MVS gives WCo<sub>2</sub>Si<sub>3</sub> [P-4m2, no. 115] a conduction-band effective mass of 0.58 m_e. r²SCAN predicts that La<sub>4</sub>Se<sub>3</sub>SPo<sub>2</sub> [Cm, no. 8] has a conduction-band effective mass of 0.63 m_e. GGA-PBEsol predicts that ordered Mg<sub>0.5</sub>Cd<sub>0.5</sub>O [R3m, no. 160] has a conduction-band effective mass of 0.19 m_e. HSE12 gives AlGaS<sub>2</sub>Se [Cm, no. 8] a conduction-band effective mass of 0.26 m_e. r²SCAN predicts that Al<sub>3</sub>Ga<sub>2</sub>Y<sub>2</sub>As<sub>7</sub> [R3m, no. 160] has a conduction-band effective mass of 0.12 m_e. r²SCAN predicts that CdBeGeS₄ [No. 82] has a conduction-band effective mass of 0.25 m_e. GGA-PBEsol predicts that Zn<sub>6</sub>Se<sub>5</sub>S [P31m, no. 157] has a conduction-band effective mass of 0.11 m_e. GGA-PBEsol gives Cs3RbPd2Te3Se [P1] (remark: doubtful) a conduction-band effective mass of 0.61 m_e. LDA predicts that YBiF<sub>6</sub> [Fm-3m, no. 225] (remark: doubtful) has a conduction-band effective mass of 0.90 m_e. r²SCAN+D3(BJ) predicts that Rb3NbSe3Te [R3m] has a conduction-band effective mass of 1.22 m_e. rVV10 predicts that ScHAt<sub>2</sub> [P6<sub>3</sub>/mmc, no. 194] has a conduction-band effective mass of 0.87 m_e. rVV10 gives PdPtTe2O6 [P-1] a conduction-band effective mass of 0.93 m_e. GGA-PBEsol predicts that BiAsOS<sub>2</sub> [Ima2, no. 46] has a conduction-band effective mass of 0.31 m_e. SOGGA predicts that Hg<sub>3</sub>NCl<sub>3</sub> [Pm, no. 6] (remark: doubtful) has a conduction-band effective mass of 0.20 m_e. HSE06 predicts that Be<sub>3</sub>Sr<sub>3</sub>SbAs<sub>2</sub>H<sub>3</sub> [R3, no. 146] has a conduction-band effective mass of 0.49 m_e. HSE06 predicts that InHgPS [R3m, no. 160] has a conduction-band effective mass of 0.08 m_e.